Calculated properties

## WSTe [Imm2], two-dimensional (2D) nanosheet, 2 layers
GW (G0W0 from r2SCAN) results
theoretical VBM–CBM gap: 1.6 eV

## ordered AlP0.2As0.2Sb0.6 [Imm2]
r2SCAN results
E_form: -0.4 eV/atom

## K4HClBr2 [P2/m], oxygen atom occupying a chlorine lattice site, 1 in 4
r2SCAN+D4 results
substitutional energy: 3.0 eV

## Ge2Si7C [R3m]
PET-OMAD-S (machine-learned potential) results
G_H: 50.20 GPa
modulus of elasticity (Hill average): 127.5 GPa
elastic tensor component C11: 156.3 GPa
elastic tensor component C12: 57.88 GPa
elastic tensor component C13: 50.95 GPa
elastic tensor component C33: 202.8 GPa

## Al2YBiO6 [Cm]
MS1 results
electron effective mass m*: 0.52 m₀

## magnesium orthosilicate [Fd-3m]
MS-B86bl results
theoretical widest band gap in the vicinity of the Fermi level: 5.662 eV
theoretical occupied-unoccupied gap: 5.662 eV
experiment: Mg2SiO4 (forsterite, Pnma): band gap 8.8 eV (298 K, approximate value)

## titanium monotelluride [P4/nmm], neutral titanium self-interstitial, 32-atom cell, Te-rich
HSE06+D3(BJ) results
remark: doubtful: it includes the strain energy of another functional's geometry
E_form: 3.1 eV

## Cs2Tl3Cl5 [C2/m]
MACE-MPA-0 (machine-learned potential) results
compression modulus: 14 GPa